First-principles data

r2SCAN+rVV10 gives O6Rb2Se2Zn in R-3m an elastic shear modulus of 29 GPa and an E-modulus of 76 GPa.
PBE predicts that TmPd3In2 in P-3m1 has an elastic shear modulus of 29 GPa and an E-modulus of 80 GPa.
r2SCAN gives yttrium nickel lead phosphide (Y2NiPbP) in P63/mmc an elastic shear modulus of 41 GPa and an E-modulus of 106 GPa.
r2SCAN gives GeMoSi in P4/nmm an elastic shear modulus of 171 GPa and an E-modulus of 396 GPa.
r2SCAN predicts that the Sr-Cd-Bi compound SrCdBi2 in I4/mmm has an elastic shear modulus of 22 GPa and an E-modulus of 55 GPa.
r2SCAN+rVV10 predicts that the Rb-Na-Au-Bi compound RbNa2Au3Bi2 in R-3m has an elastic shear modulus of 15.1 GPa and an E-modulus of 38.3 GPa.
r2SCAN gives the Ti-In-Pb compound Ti6InPb in Fm-3m an elastic shear modulus of 55 GPa and an E-modulus of 141 GPa.
r2SCAN+rVV10 predicts that BeCs2O4Si in Cmc21 has an elastic shear modulus of 23 GPa and an E-modulus of 60 GPa.
r2SCAN gives NbMo2B6 in P6/mmm an elastic shear modulus of 173.6 GPa and an E-modulus of 438 GPa.
r2SCAN gives the Pd-Tl compound Pd3Tl in Pm-3m an elastic shear modulus of 23 GPa and an E-modulus of 66 GPa.
r2SCAN predicts that Cr3AlC in Pm-3m has an elastic shear modulus of 137.8 GPa and an E-modulus of 321 GPa.
r2SCAN gives niobium vanadium silicide (NbVSi4) in P6422 an elastic shear modulus of 151 GPa and an E-modulus of 354 GPa.
r2SCAN+rVV10 predicts that La2O2Te in I4/mmm has an elastic shear modulus of 38 GPa and an E-modulus of 98 GPa.
r2SCAN predicts that the Co-Be compound CoBe5 in P-3m1 has an elastic shear modulus of 136 GPa and an E-modulus of 310 GPa.
PBE predicts that magnesium vanadium oxide (MgVO3) in P-1 (no spin) has an elastic shear modulus of 79 GPa and an E-modulus of 201 GPa.
PBE predicts that B4S5Sn2Ti9 in P3m1 has an elastic shear modulus of 111 GPa and an E-modulus of 266 GPa.
r2SCAN gives MoCoBe in Cmcm an elastic shear modulus of 116 GPa and an E-modulus of 296 GPa.
PBE gives the Dy-Pt-Au-In compound Dy2PtAu3In2 in R3m an elastic shear modulus of 18.3 GPa and an E-modulus of 52 GPa.
PBE gives the Lu-Zr-Rh compound Lu3ZrRh4 in Im-3m an elastic shear modulus of 32 GPa and an E-modulus of 90 GPa.
r2SCAN gives Gd2Ni in I4/mcm an elastic shear modulus of 19 GPa and an E-modulus of 52 GPa.
r2SCAN+rVV10 predicts that potassium molybdenum oxide (K2Mo5O15) in P21/m has an elastic shear modulus of 43 GPa and an E-modulus of 107 GPa.
r2SCAN gives Heusler Cu2ZrAl in Fm-3m an elastic shear modulus of 55.3 GPa and an E-modulus of 147 GPa.
r2SCAN gives HLaRuSi in P4/nmm an elastic shear modulus of 61 GPa and an E-modulus of 150 GPa.
r2SCAN+rVV10 gives K2S2O5 in P21/m an elastic shear modulus of 13 GPa and an E-modulus of 34 GPa.